We ran DFT-r2SCAN on Pr(OH)3 in P6_3/m and found that its Pr phonon band center is 143 1/cm, its O phonon band center is 369 1/cm and its H phonon band center is 1577 1/cm.

When Ti3ZnN in Cmcm is calculated with DFT-r2SCAN, the rms displacement of Ti along the a axis at 298 K is 0.062 Å, the Ti rms displacement from equilibrium along b, ⟨u_b²⟩^(1/2), at 298 K is 0.065 Å, the rms thermal displacement of Ti atoms parallel to c at 298 K is 0.064 Å, the rms displacement of Zn along the a axis at 298 K is 0.088 Å, the Zn rms displacement from equilibrium along b, ⟨u_b²⟩^(1/2), at 298 K is 0.070 Å and the rms thermal displacement of Zn atoms parallel to c at 298 K is 0.067 Å.

We ran DFT-r2SCAN on T-phase Mg3Mn2Al18 (remark: without LO-TO splitting) and found that its highest Γ-point phonon frequency is 393 1/cm.

When Cs2Li3I5 in C2/m is calculated with r²SCAN+rVV10, the rms displacement of Cs along the a axis at 298 K is 0.174 Å, the Cs rms displacement from equilibrium along b, ⟨u_b²⟩^(1/2), at 298 K is 0.176 Å, the rms thermal displacement of Cs atoms parallel to c at 298 K is 0.208 Å, the rms displacement of Li along the a axis at 298 K is 0.241 Å, the Li rms displacement from equilibrium along b, ⟨u_b²⟩^(1/2), at 298 K is 0.214 Å and the rms thermal displacement of Li atoms parallel to c at 298 K is 0.218 Å.

We ran r²SCAN+SOC on hole transport in matlockite-type PrOCl and found that its thermopower at 600 K for a doping level of 1e+18 cm⁻³ is 847 uV/K, its thermopower at 600 K for a doping level of 1e+19 cm⁻³ is 649 uV/K, its thermopower at 600 K for a doping level of 1e+20 cm⁻³ is 450 uV/K and its thermopower at 600 K for a doping level of 1e+21 cm⁻³ is 252 uV/K.

When electrons in Ba2LaSbO6 in R-3 is calculated with r²SCAN+SOC, the thermopower at 900 K for a doping level of 1e+18 cm⁻³ is -704 uV/K, the thermopower at 900 K for a doping level of 1e+19 cm⁻³ is -506 uV/K, the thermopower at 900 K for a doping level of 1e+20 cm⁻³ is -310 uV/K and the thermopower at 900 K for a doping level of 1e+21 cm⁻³ is -130 uV/K.

We ran r²SCAN+SOC on electrons in the conduction band of ZrS2 in P6_3mc (remark: The undoped crystal's own electrons and holes change the coefficient by 10 μV/K or more up to 10¹⁸ per cm³ at 900 K, and the second set's often at heavier doping and lower temperature too. Those values hang on the gap, and on giving electrons and holes the same relaxation time. r2SCAN usually makes a gap too narrow. HSE06 gives these bands a gap of 1.77 eV) and found that its largest ratio of power factor to scattering time at 300 K is 41 ×10¹⁰ W/(m K² s), its largest ratio of power factor to scattering time at 600 K is 82 ×10¹⁰ W/(m K² s) and its largest ratio of power factor to scattering time at 900 K is 120 ×10¹⁰ W/(m K² s).

We ran r²SCAN and r²SCAN+rVV10 on Ga2TeSeS in Cc (remark: signs depend on the cell's orientation) and found that its linear electro-optic coefficient r21 is 0.71 pm/V, its linear electro-optic coefficient r53 is 0.66 pm/V, its linear electro-optic coefficient r62 is 0.53 pm/V and its linear electro-optic coefficient r31 is -0.40 pm/V.